First-principles data

Task: estimate the GGA-PBE result for SiPb (space group Pm-3m) (remark: doubtful: it includes the strain energy of another functional's geometry).
Answer: relative energy E_rel (reference: I-4m2 structure) 23.48 meV per atom

Q: What does PET-OMAD-S (machine-learned potential) give for GeSb2Se4 (space group R-3m) (remark: doubtful: it includes the strain energy of another functional's geometry)?
A: The relative energy E_rel (reference: I-4m2 structure) is 91.26 meV per atom.

Q: What does PET-MAD-S 1.6 (machine-learned potential) give for ordered Sn0.5Ge0.5 (space group P63mc)?
A: The relative energy E_rel (reference: I-4m2 structure) is -255.6 meV per atom.

Task: estimate the SCAN result for 2H-Si0.5Ge0.5.
Answer: relative energy E_rel (reference: I-4m2 structure) -371.8 meV per atom

Task: estimate the r²SCAN+rVV10 result for HfVO4 (space group Pmn21) (remark: doubtful: it includes the strain energy of another functional's geometry).
Answer: relative energy E_rel (reference: I-4m2 structure) -24.62 meV per atom

Q: What does PET-OMAD-S (machine-learned potential) give for SnSi2 (space group Fm-3m)?
A: The relative energy E_rel (reference: I-4m2 structure) is 576.8 meV per atom.

Task: estimate the r²SCAN result for SiIn (space group F-43m) (remark: doubtful: it includes the strain energy of another functional's geometry).
Answer: relative energy E_rel (reference: I-4m2 structure) 4.76 meV per atom